DFT results

tantalum nitride [P-6m2, no. 187], random vacancies on the Ta sublattice, 2.9 defects per 100 lattice sites, i.e. 6% of the Ta sublattice by PBEsol → ρ 14.6 g/cm3, relative volume difference from the pristine crystal with the same number of sites (uncertain by 0.5 percentage points or more) -1.1 %